α-cristobalite SiO2(101) with 4.9 Si-CH3 per nm², etch step (*O)3Si(CH3) + HF(g) + H2O(g) → (*O)2SiF(CH3) + *OH + H2O(g) (HF breaking the Si-O back bond, with H2O as the proton's relay), 1.63 nm² cell
functional: HSE06-D3(BJ)//r2SCAN+rVV10 with a CCSD(T) cluster correction
remark: r2SCAN+rVV10 missed its lab check on barriers
activation energy from the adsorbed state: 1.43 eV
ETS (relative to separated reactants): 0.66 eV
reverse barrier from an intermediate: 0.21 eV

otherwise Cl-saturated Ge(001)(2×1), reaction Ge2H6(g) → Ge2H5* + H* (dissociative adsorption) at the two atoms of one dimer (bare Ge and bare Ge), 2.56 nm² supercell
functional: r2SCAN+rVV10
remark: this method missed its lab check on barriers
activation energy from the adsorbed state: 0.57 eV
TS energy vs. separated reactants: -0.28 eV
reverse reaction barrier: 1.69 eV

fluorine-passivated Si(100)-2×1 surface with one fluorine atom on each dimer atom, etch step (*Si)2(*SiF)SiF + CF3(g) → (*Si)(*SiF)SiF(CF3) + *Si• (CF3• breaking the Si-Si back bond), cell area 1.18 nm²
functional: r2SCAN+rVV10
remark: this method missed its lab check on barriers; a lower path may exist; for an etchant aimed at that atom, though a free one may go elsewhere; semilocal DFT tends to lower or remove radicals' barriers
activation energy from the adsorbed state: 0.49 eV
ETS (relative to separated reactants): 0.19 eV
activation energy of the reverse reaction: 0.84 eV
overall energy barrier (largest rise from any state to a later one): 0.49 eV

mixed OH/H termination of Si0.5Ge0.5(100), with OH on the dimer Si and H on the dimer Ge, on alternate sides of the row, etch step (*Ge)(*GeH)(*Si)Si(OH) + HF(g) + HF(g) → (*Ge)(*GeH)(*Si)SiF + HF(g) + H2O(g) (HF replacing OH, with a second HF as the proton's relay), starting geometry around one Si atom: bonds of 1.66 Å (Si-O), 2.37 Å (Si-Si), 2.39 and 2.46 Å (Si-Ge), in a cell of 1.22 nm²
functional: ωB97M-V//r2SCAN+rVV10
remark: r2SCAN+rVV10 missed its lab check on barriers; one random arrangement of the alloy
activation energy from the adsorbed state: 0.75 eV
ETS relative to the separated reactants: -0.30 eV
activation energy of the reverse reaction, measured from the adsorbed products: 0.94 eV
overall barrier including desorption (largest rise from any state to a later one): 0.84 eV